Simulation summary

When bis(N,N'-diisopropylacetamidinato)manganese adsorbed on hydroxylated α-Al2O3(0001), with 15.3 bridging OH per nm² (molecular adsorbate, areal density 0.73 nm⁻²) is calculated with rev-vdW-DF2//r2SCAN+rVV10 (remark: not checked against measurements), the E_slab+ads − E_slab − E_ads,free is -1.08 eV.
We ran r2SCAN+rVV10 on HNEt2 adsorbed on α-cristobalite SiO2(101) with 4.9 single silanols per nm² (coverage 0.61 per nm², intact) (remark: this method missed its lab check; at best metastable, as a reacted form is lower in r2SCAN+rVV10) and found that its E_slab+ads − E_slab − E_ads,free is -0.97 eV.
When benzaldehyde adsorbed on Si(100)-(2×1), with one OH and one H on each dimer, and every OH on the same side of the row (molecular adsorbate, areal density 0.85 nm⁻²) is calculated with RPBE-D3//r2SCAN+rVV10 (remark: not checked against measurements; at best metastable, as a reacted form is lower in r2SCAN+rVV10), the E_slab+ads − E_slab − E_ads,free is -0.79 eV.
When CoCp2 adsorbed on fluorinated monoclinic HfO2(001), with 7.6 bridging F per nm² (molecular adsorbate, areal density 0.95 nm⁻²) is calculated with ωB97M-V//r2SCAN+rVV10 (remark: not checked against measurements; one of several forms of this termination; the surface is metastable, as it has a lower form), the E_slab+ads − E_slab − E_ads,free is -0.97 eV.